Computed values

With r²SCAN+D3(BJ), we obtain for CuSeO3 (space group P-1) (at 6 GPa) (remark: not the ground state) a calculated bandgap of 0.85 eV. Experimentally, CuSeO3 (phase not stated) at ambient pressure has a band gap of 3.9 eV.
Calculations on Bi2 Ca1 Zr1 (space group R-3m) (uniaxial strain ε = -2.4% along [1-100]) with r²SCAN-L yield an average DOS within approximately ±0.2 eV of the Fermi level of 0.249 states/eV per atom and a ⟨v_F⟩ of 5.276 10⁵ m/s.
With MGGAC, we obtain for Mo1 Nb3 Ti4 (space group P4/mmm) an average DOS within approximately ±0.2 eV of the Fermi level of 1.712 states/eV per atom.
With r²SCAN, we obtain for MnPd2Pb (space group Fm-3m) a magnetic moment of 1.12 μB per atom.
Calculations on Hg2 Li1 S1 Se3 Tl1 (space group Cm) with GGA-PBEsol yield a modulus of rigidity (Hill average) of 12.81 GPa, a modulus of elasticity (Hill average) of 34.67 GPa, a Γ-point frequency of the computational cell's topmost phonon branch of 377.1 cm⁻¹, an E_mix (ref. LiHg2TlS4 and LiHg2TlSe4, both I-42m) of 0.687 meV atom⁻¹, a Poisson's ratio (Hill) of 0.353 and a v_L (polycrystal) of 2.878 km/s.
With PET-OMAD-S (machine-learned potential), we obtain for Br6 In2 La1 Na1 (space group R3) a C44 of 7.94 GPa, a Poisson's ratio (Hill) of 0.356, a v_L (polycrystal) of 2.552 km/s, an isotropic aggregate V_S of 1.208 km/s and a Debye temperature from elastic constants of 123.2 K.
Calculations on Al1 As3 Ga3 N1 (space group R3m) with LDA yield a V/N of 19.3 Å3/atom.
Calculations on Ga7As4Sb3 (space group R3m) with GAM yield a calculated bandgap of 0.00 eV.
Calculations on 3C-SiC (space group F-43m) (+2.25% shear strain between [110] and [001]) with PBEsol+D3(BJ) yield a calculated E_g (direct) of 4.462 eV. In experiments on unstrained SiC (3C, F-43m), the smallest direct gap is 6.0 eV (298 K).
With PBE0, we obtain for Cl4 K2 Se1 (space group I4/mmm) (same cell size and shape as K2TeCl4) (remark: without LO-TO splitting) an ω_max(Γ) of 266 cm⁻¹.
With HSE, we obtain for Ca1 Hf1 N2 (space group I4_1/amd) a calculated E_g (direct) of 1.045 eV.
Calculations on Ba1 F6 Mo1 (space group R-3) with r²SCAN yield a magnetic moment of 0.25 μB per atom.